{"formula": "β-silicon carbide", "case": "interstitial B atom (B(i)), 1E20 defects/cc, defect charge +3, free-carrier scattering off", "xc": "HSE06 (partly with r²SCAN force constants) + T-matrix and Boltzmann transport", "remark": "the same calculation in r2SCAN missed its lab check on dopants that give free carriers; the defect's scattering is probably a little low", "average rate of phonon scattering by defects at 2 THz from bond-stiffness changes alone [ns⁻¹]": 0.014, "average rate of phonon scattering by defects at 3 THz from bond-stiffness changes alone [ns⁻¹]": 0.097, "average rate of phonon scattering by defects at 4 THz from bond-stiffness changes alone [ns⁻¹]": 0.44, "average rate of phonon scattering by defects at 6 THz from bond-stiffness changes alone [ns⁻¹]": 4.8, "average rate of phonon scattering by defects at 8 THz from bond-stiffness changes alone [ns⁻¹]": 43, "average rate of phonon scattering by defects at 12 THz from bond-stiffness changes alone [ns⁻¹]": 120}